{"formula": "Al2O3 (amorphous, 7.2 surface OH per nm²)", "case": "O atom (bonded to W) of intact adsorbed WOCl4, coverage = 0.90/nm2", "xc": "r2SCAN ΔSCF on r2SCAN+rVV10 geometries", "remark": "not checked against measurements; one small patch, and a learned potential made the glass; the surface is metastable, as it has a lower form; a bond of the surface opens; less sure, as electrons probably drifted into a level that the hole pulls down", "O 1s binding energy minus that of O bonded to W in gaseous WOCl4 [eV]": -2.27, "final-state contribution to the O 1s core-level shift relative to O bonded to W in gas-phase WOCl4 [eV]": -1.00}
{"formula": "lone Mo adatom on two epitaxial Ag monolayers strained to the in-plane lattice of the underlying W(110)", "xc": "transition-state theory on PBEsol with r2SCAN+rVV10's prefactor", "remark": "not checked against measurements; the added element's arrangement is assumed", "rate constant k_hop(25 °C) per path, easiest direction [s⁻¹]": 1e+07, "rate constant k_hop(100 °C) per path, easiest direction [s⁻¹]": 1.2e+08, "rate constant k_hop(250 °C) per path, easiest direction [s⁻¹]": 1.9e+09, "rate constant k_hop(400 °C) per path, easiest direction [s⁻¹]": 9.1e+09}
{"formula": "InGaZnO4 in the amorphous phase", "case": "Zn atom (neighbours O at 1.92, 2.07, 2.12 and 2.18 Å; H at 1.97 Å; nearest metal Ga at 3.19 Å; 1.97 Å from the defect) at interstitial H (charge 0; as H on metal; nearest metals Zn at 2.0 Å, Ga at 2.5 Å, Zn at 2.6 Å, Ga at 2.8 Å and Ga at 3.2 Å)", "xc": "LAK on r2SCAN geometries", "remark": "a learned potential made the glass; the structure isn't a minimum in HSE06; this form is never the stable one in HSE06", "s-orbital spin population in the atom's PAW sphere [electrons]": -0.002, "p-projected spin density integrated over the atomic PAW sphere [electrons]": 0.000, "d-projected spin population within the atomic PAW sphere [electrons]": 0.020}
{"formula": "pristine CoO(100) surface", "case": "reaction Co* + HCOOH(g) → Co(HCOO)* + H* (on O) at a top Co atom (originally bonded to 5 O), simulation cell with a 1.42 nm² cross-section parallel to the surface", "xc": "HSE06-D3(BJ)//r2SCAN+rVV10", "remark": "not checked against measurements", "ligand-uptake reaction energy [eV]": -1.48}
{"formula": "amorphous HfO2 with 6.7 OH per nm²", "case": "S atom (in CH3O3S; bonded to 3 O and C) of reacted MeSO3H (split into CH3O3S (on Hf) and H (on O)), coverage 0.84 per nm²", "xc": "HSE06 ΔSCF on r2SCAN+rVV10 geometries", "remark": "not checked against measurements; one small patch, and a learned potential made the glass; other products may be lower", "S 2p3/2 XPS chemical shift vs. gas-phase CH3SO3H (S bonded to 3 O and C) [eV]": -2.10}
{"formula": "Re-doped 2H-MoSe2 (P63/mmc) with 2% of Mo sites substituted (3.2×10²⁰ cm⁻³)", "case": "bulk layered structure, periodically repeated neutral impurities, r2SCAN+rVV10 lattice of the pure host, spin-orbit coupling not included", "xc": "LAK on r2SCAN+rVV10 geometries", "remark": "the same calculation in HSE06 missed its lab check", "computed change in Eg on adding as many electrons to the undoped host in jellium [eV]": 0.000}
{"formula": "a 2-atom Ni cluster on TiN(111), with a full layer of NH in the places of the next N", "case": "lowest form found, unreacted with the surface", "xc": "r2SCAN+rVV10", "remark": "this method missed its lab check; rests on an intact structure that is metastable against reacting with the surface; an idealized termination", "per-atom dissociation energy of the supported cluster into isolated adatoms [eV]": -0.46, "E_(N−1) + E1 − EN (adsorbed clusters and isolated adatom) [eV]": -0.92, "energy per atom relative to the bulk metal [eV]": 2.34, "mean adsorption energy per atom relative to free atoms (positive = exothermic) [eV]": 2.51}
{"formula": "low-cristobalite SiO2 (101) facet carrying trimethylsilyloxy groups at 2.4/nm² and OH at 2.4/nm²", "case": "N atom (in N2O; bonded to N and O) of reacted N2O (turned into CH3N2O (with CH3 from the slab, on Si)), coverage = 0.61/nm2", "xc": "HSE06 ΔSCF on r2SCAN+rVV10 geometries", "remark": "not checked against measurements; one of several forms of this termination; other products may be lower", "core-level N 1s binding-energy shift (relative to N bonded to N and O in gaseous N2O) [eV]": -5.84}